Calculated properties

Crystal & Space group & System & Method & Remark & Result \\
\hline
Al$_2$Ta$_5$W & P$\bar{4}$m2 & - & r2SCAN+D3(BJ) & - & density of states within about 0.2 eV of the Fermi level 1.253 states/eV per atom \\
Cu2SnS2Te & Imm2 & - & SG4 & without LO-TO splitting & highest zone-center phonon 326 cm-1 \\
Hf$_8$Si & I4/mmm & - & DFT-PBEsol & - & bulk modulus 118 GPa \\
Al$_6$PSb$_5$ & Pmmm & - & SCAN+rVV10 & - & density of states within about 0.4 eV of the Fermi level 0.458 states/eV per atom \\
Ti$_2$Zr$_2$Ge$_3$ & C2/m & - & PET-OMat-S (machine-learned potential) & - & bulk modulus 53 GPa \\
HfGeO4 & I41/a & - & DFT-HSE06 & - & calculated smallest direct gap 6.323 eV \\
V$_3$B$_2$ & P4/mbm & -1.6% (001) biaxial strain & DFT-PBEsol & doubtful: two programs disagree under PBEsol & reflectance at 589 nm 48.77 %; extinction coefficient at 589 nm 2.655; extinction coefficient at 193 nm 2.525 \\
In$_2$Hf$_2$C & R$\bar{3}$m & - & rev-vdW-DF2 & - & volume 19.5 Å³/atom \\
V$_2$Sr$_2$O$_5$ & Pmmm & - & DFT-r2SCAN & - & density of states within about 0.2 eV of the Fermi level 0.293 states/eV per atom; spin polarisation near the Fermi level 81.61 %; largest spin moment on one atom 1.117 μB \\
CrBaPO$_6$ & P312 & - & DFT-HSE06 & - & calculated band gap 2.04 eV \\
GeTeSe & P-3m1 & - & rev-vdW-DF2 & - & density of states within about 0.4 eV of the Fermi level 0.581 states/eV per atom \\
Zr4Ta2SiC4 & C2/m & at 4 GPa & r2SCAN+SOC & - & density of states within about 0.4 eV of the Fermi level 0.312 states/eV per atom \\